First-principles data

formula & space group & system & method & remark & result & lab value \\
\hline
Ba$_2$Cu$_3$O$_4$Br$_2$ & Fmmm & $\mathrm{Ga_{Cu}}$ (site 1 of 2), 1 in 9 & DFT-r2SCAN & - & near-Fermi-level density of states (DOS, window half-width ≈ 0.4 eV) 0.147 states/eV per atom; spin polarization near E$_F$ 10.35 %; net magnetic moment of the simulation cell (spin only) 2.274 μ_B; largest local magnetic moment (spin contribution) 0.660 μ_B & - \\
Mg$_4$TaNbO$_9$ & P3c1 & - & MACE-MPA-0 (machine-learned potential) & - & ΔH$_f$ -2.92 eV atom⁻¹ & - \\
SrAuSi & P$\bar{6}$m2 & - & MS-B86bl & doubtful & near-Fermi-level density of states (DOS, window half-width ≈ 0.4 eV) 0.489 states/eV per atom & - \\
Mg$_6$MnGa$_2$(10$\bar{1}$0) slab & P$\bar{6}$2m & 13.9 Å film & DFT-HSE06 & not the ground state; doubtful: it includes the strain energy of another functional's geometry & surface energy γ 0.70 J/m^2 & - \\
3R-LaCuO$_2$ & - & $\mathrm{Gd_{La}}$, 1 in 13 & DFT-HSE06 & - & net magnetic moment of the simulation cell (spin only) 7 μ_B; largest local magnetic moment (spin contribution) 6.839 μ_B & - \\
InGaSSe$_2$ & R3m & - & DFT (LDA) & - & m$_e$* 0.10 m_0 & - \\
Ba$_2$LaNbO$_6$ & P2$_1$/c & $\mathrm{Va_{O}}^{0}$ (site 3 of 3), 40-atom cell & DFT-PBEsol & doubtful: the moment doesn't fit the electron count, so bands are partly filled on this k-mesh & net magnetic moment of the simulation cell (spin only) 0.997 μ_B; largest local magnetic moment (spin contribution) 0.084 μ_B & - \\
SnTeS$_4$ & - & $\mathrm{Ta_{Sn}}$ in a sheet, 1 in 12 & rMS-RPBEl & - & EA 5.06 eV & - \\
Sn2GeS3Se3 & P3m1 & Sb substituting for Se (site 2 of 3), 1 in 12 & rVV10 & - & calculated energy gap between occupied and unoccupied states 0.000 eV & - \\
V3Ni2 & Fmmm & - & DFT-PBEsol & - & calculated E$_{gap}$ 0.00 eV & - \\
Ni$_3$Si$_4$(010) slab & C2/m & 7.2 Å film & DFT-HSE06 & - & electron work function 5.10 eV & - \\
SrYSe$_2$F(101) slab & P4/nmm & 7.8 Å film & DFT-PBEsol & - & calculated E$_{gap}$ 1.26 eV & - \\
Ta4AlC3 & P63/mmc & O substituting for C (site 2 of 2), 4.17% O & DFT-r2SCAN & - & lattice parameter a 3.119 Å; unit cell dimension c 24.24 Å; average nearest-neighbor distance at the 6-coordinate dopant site 2.310 Å; volumetric strain based on volume per atom -0.107 % & - \\
V$_2$HfTa$_2$C$_5$ & R3m & $\mathrm{Si_{C}}$ (next to 3 Hf and 3 Ta), 1 in 20 & OFR2 & doubtful: it includes the strain energy of another functional's geometry & energy of substitution 4.33 eV & - \\
Y$_4$CSn$_2$ & I4/mmm & $\mathrm{Va_{C}}^{0}$, 35-atom cell & DFT-r2SCAN & - & average nearest-neighbor outward relaxation at the defect site 0.074 Å; maximum host-atom displacement 0.277 Å & - \\
La2Zr3Zn2 & - & (11-20) film, about 8 Å thick (on the ordered crystal's own axes), with Y for the outermost La & DFT-HSE06 & - & electron work function 3.59 eV & - \\
FePt$_2$(001) slab & I4/mmm & 22.6 Å film & HSE12s & - & near-Fermi-level density of states (DOS, window half-width ≈ 0.2 eV) 0.373 states/eV per atom; spin polarization near E$_F$ -26.99 %; largest local magnetic moment (spin contribution) 3.655 μ_B & - \\
VMoN$_2$(11$\bar{2}$0) slab & P$\bar{6}$m2 & 5.6 Å film & r2SCAN+D3(BJ)-ATM & - & surface energy γ 3.08 J/m^2 & - \\
PdPtSn & P$\bar{6}$2m & $\mathrm{Ni_{Pt}}$, 1 in 9 & r2SCAN+rVV10 & - & near-Fermi-level density of states (DOS, window half-width ≈ 0.4 eV) 0.286 states/eV per atom & - \\
AgNO3 & P21212 & Na substituting for Ag, 1 in 8 & DFT-PBEsol & - & calculated largest energy gap near the Fermi level 1.984 eV; calculated energy gap between occupied and unoccupied states 1.984 eV & - \\
MgNi$_2$Cu$_3$ & C2/m & $\mathrm{Co_{Cu}}$, 1 in 18 & SevenNet-l3i5 (machine-learned potential) & - & energy of substitution 0.40 eV & - \\
TiSi4C5 & I-4 & - & DD-RSH-CAM & - & calculated largest energy gap near the Fermi level 2.812 eV; calculated energy gap between occupied and unoccupied states 2.812 eV & - \\
AgBSe$_2$ & - & $\mathrm{Ag_{Se}}^{0}$ (3-fold site) in a sheet, 32-atom cell & DFT-HSE06 & doubtful & EA 3.85 eV & - \\
Pt$_7$In & Fm$\bar{3}$m & $\mathrm{Ag_{In}}$, 1 in 4 & DFT-r2SCAN & - & lattice parameter a 7.938 Å; average nearest-neighbor distance at the 12-coordinate dopant site 2.807 Å; volumetric strain based on volume per atom -0.530 % & - \\
LaPtRhGe$_2$(100) slab & P4/nmm & 4.3 Å film & DFT-PBEsol & - & surface energy γ 1.37 J/m^2 & - \\
Sr$_2$InGa$_3$S$_8$ & P222 & - & DFT-r2SCAN & - & directionally averaged hole effective mass (harmonic mean) 0.909 m_0; median optical transition energy 6.609 eV; SrIn$_2$S$_4$–SrGa$_2$S$_4$ mixing energy (I422 endmembers as reference) 8.596 meV/atom & - \\
Sr$_2$Au$_3$Al$_6$ & P31m & $\mathrm{La_{Sr}}$, 1 in 6 & DFT-PBEsol & - & near-Fermi-level density of states (DOS, window half-width ≈ 0.4 eV) 0.433 states/eV per atom & - \\
Zn$_3$WN$_4$ & Pmn2$_1$ & $\mathrm{Ta_{W}}$, 1 in 4 & DFT-r2SCAN & - & lattice parameter a 6.523 Å; b lattice parameter 5.645 Å; unit cell dimension c 5.315 Å; average nearest-neighbor distance at the 4-coordinate dopant site 1.942 Å; volumetric strain based on volume per atom 0.461 % & - \\
Ti$_6$CuGa$_2$ & P$\bar{6}$2m & - & vdW-DF3-opt2 & - & near-Fermi-level density of states (DOS, window half-width ≈ 0.2 eV) 1.152 states/eV per atom & - \\
corundum-type vanadium trioxide & R$\bar{3}$c & - & BEEF-vdW & - & near-Fermi-level density of states (DOS, window half-width ≈ 0.2 eV) 0.786 states/eV per atom; spin polarization near E$_F$ 96.40 %; largest local magnetic moment (spin contribution) 1.887 μ_B & ordered moment 1.2 μB (for V) \\
cesium nonachlorodibismuthate & P321 & $\mathrm{Sb_{Bi}}$, 1 in 4 & DFT-HSE06 & - & energy of substitution 0.46 eV & - \\
YScSb & P4/nmm & (100) surface, 10.7 Å film & DFT-PBEsol & - & near-Fermi-level density of states (DOS, window half-width ≈ 0.2 eV) 1.172 states/eV per atom & - \\